SrCu2Sb2 (100) surface [P4/nmm, tetragonal], 9.0 Å thin film by GGA-PBEsol → γ_surf 0.71 J/m2
Ga2NAs (11-20) surface [P3m1, trigonal], 3.6 Å thin film by LDA (remark: doubtful: it includes the strain energy of another functional's geometry) → γ_surf 0.45 J/m2
Ge3SSeTe [P3m1], (11-20) surface, 9.9 Å film by AM05 (remark: doubtful: it includes the strain energy of another functional's geometry) → γ_surf 0.31 J/m2
NiFe [C2/m], (100) surface, 16.4 Å film by EAM (force field) → γ_surf 1.55 J/m2
zinc-blende gallium monophosphide (110) surface, 7.8 Å thin film by GGA-PBEsol (remark: doubtful: it includes the strain energy of another functional's geometry) → γ_surf 0.89 J/m2; vs experiment: surface energy 1.5 J/m² (single crystal, (110) face, indentation bend fracture)
TlGaTe2 (thallium gallium ditelluride) [I4/mcm, tetragonal], (101) surface plane, 7.9 Å thin film by PET-OMat-S (machine-learned potential) → γ_surf 0.24 J/m2
Zr2IrAuSn2 (11-20) surface [R3m, rhombohedral], 9.0 Å thin film by LDA → γ_surf 2.09 J/m2
W2MoN3 (10-10) surface [P-62m, hexagonal], 17.2 Å thin film by r²SCAN (remark: doubtful: it includes the strain energy of another functional's geometry) → γ_surf 2.16 J/m2
CuP2 [P21/c], (110) surface, 7.1 Å film by GGA-PBEsol → γ_surf 0.83 J/m2
Hf2CN (10-10) surface [R-3m, rhombohedral], 4.6 Å thin film by LDA → γ_surf 3.94 J/m2
ZrNiSi2 [Pmn21], (100) surface, 7.7 Å film by PET-OMat-S (machine-learned potential) → γ_surf 1.38 J/m2
GaAl2P3 (010) surface [Imm2, orthorhombic], 5.8 Å thin film by GGA-PBE (remark: doubtful: it includes the strain energy of another functional's geometry) → γ_surf 1.00 J/m2
ordered Hf0.5Zr0.5N (100) surface [Pmmn, orthorhombic], 7.9 Å thin film by r²SCAN (remark: doubtful: it includes the strain energy of another functional's geometry) → γ_surf 2.68 J/m2
TiTa2N3 (001) surface [I4/mmm, tetragonal], 19.5 Å thin film by vdW-DF-cx (remark: doubtful: it includes the strain energy of another functional's geometry) → γ_surf 1.54 J/m2
B2 CoFe [Pm-3m], (110) surface, 9.9 Å film by vdW-DF → γ_surf 2.35 J/m2
WC-type molybdenum mononitride (11-20) surface, 8.6 Å thin film by GGA-PBEsol (remark: doubtful: it includes the strain energy of another functional's geometry) → γ_surf 2.21 J/m2
HfMoN2 (11-20) surface [P-6m2, hexagonal], 8.9 Å thin film by GGA-PBE → γ_surf 2.04 J/m2
SrCdZnAs2 [P3m1], (11-20) surface, 8.6 Å film by GGA-PBEsol → γ_surf 0.63 J/m2
Cd2SSe [R3m], (11-20) surface, 8.4 Å film by GGA-PBE (remark: doubtful: it includes the strain energy of another functional's geometry) → γ_surf 0.36 J/m2
VTaSe4 [Cmmm], (010) surface, 8.9 Å film by GGA-PBE → γ_surf 0.14 J/m2
Ta2O5 (ditantalum pentoxide) [Pmmn, orthorhombic], (010) surface plane, 19.7 Å thin film by GGA-PBE → γ_surf 0.60 J/m2
zinc-blende gallium(III) antimonide (110) surface [F-43m, cubic], 8.8 Å thin film by PW91 (remark: doubtful: it includes the strain energy of another functional's geometry) → γ_surf 0.47 J/m2
trigonal dititanium carbide (11-20) surface [R-3m, rhombohedral], 4.6 Å thin film by GGA-PBE → γ_surf 2.87 J/m2
Zr2TiN3 (10-10) surface [P-3m1, trigonal], 10.9 Å thin film by GGA-PBEsol → γ_surf 2.87 J/m2
Sn4PbS3Te2 (11-20) surface [R3m, rhombohedral], 8.6 Å thin film by GGA-PBE → γ_surf 0.14 J/m2
CuInTe2 (copper indium ditelluride) [P3m1, trigonal], (11-20) surface plane, 8.8 Å thin film by GGA-PBE → γ_surf 0.21 J/m2
tetragonal Fe2B [I4/mcm], (101) surface, 4.8 Å film by GGA-PBEsol → γ_surf 3.11 J/m2
Sn2CGe [R3m], (11-20) surface, 4.0 Å film by GGA-PBEsol (remark: doubtful: it includes the strain energy of another functional's geometry) → γ_surf 0.59 J/m2
IrSnO4 (100) surface [Cmmm, orthorhombic], 6.6 Å thin film by GGA-PBE → γ_surf 1.20 J/m2
NaLuO2 (001) surface [I4_1/amd, tetragonal], 7.5 Å thin film by MACE-MPA-0+D3(BJ) (machine-learned potential) → γ_surf 1.27 J/m2
In2AlP2Sb (11-20) surface [P-3m1, trigonal], 3.8 Å thin film by r²SCAN → γ_surf 0.41 J/m2
MnCoSi [Pnma], (100) surface, 8.4 Å film by MACE-MPA-0 (machine-learned potential) → γ_surf 2.26 J/m2